Calculated properties

An ordered monolayer of the thiol C11H25NS (R-SH → RS* + H*, R = 11-aminoundecyl, H* on a surface anion) on bare rutile TiO2(110) (3.49 molecules per nm², 2 per cell) was studied in rev-vdW-DF2 (remark: this kind of calculation missed its lab check; sensitive to the slab's thickness; such tilts were far too large; protons moved, so the layer isn't quite the equation's product), where its mean tilt of the tails from the surface normal equals 55.5 degrees.

Within rev-vdW-DF2, an ordered monolayer of the alkene C13H27N (Si-H* + R-CH=CH2 → Si-CH2CH2R*, R = 11-aminoundecyl) on H–Si(111) (one H on each surface Si) (surface density 5.21 molecules per nm², 2 in each cell) (remark: this kind of calculation missed its lab check; such tilts were far too large) is found to have a mean tilt of the tails from the surface normal of 39 degrees.

Within rev-vdW-DF2, an ordered monolayer of the thiol C6H5F9S (R-SH → RS* + ½ H2, R = 1H,1H,2H,2H-perfluorohexyl) on unmodified NiAl (110) surface (surface density 2.47 molecules per nm², 2 in each cell) (remark: this kind of calculation missed its lab check; such tilts were far too large) is found to have a mean tilt of the tails from the surface normal of 62 degrees.

Within rev-vdW-DF2, an ordered monolayer of the phosphonic acid C18H39O3P (R-PO(OH)2 → RPO3* + H2, R = octadecyl) on (111) face of bare gold (surface density 3.92 molecules per nm², 2 in each cell) (remark: this kind of calculation missed its lab check; such tilts were far too large; without the herringbone reconstruction) is found to have a mean tilt of the tails from the surface normal of 44.5 degrees.

Within rev-vdW-DF2, an ordered monolayer of the carboxylic acid C13H10O2 (R-COOH → RCOO* + H*, R = biphenyl-4-yl, H* on a surface anion) on unmodified GaN (10-10) surface (surface density 4.06 molecules per nm², 2 in each cell) (remark: this kind of calculation missed its lab check; such tilts were far too large) is found to have a mean tilt of the tails from the surface normal of 30.5 degrees.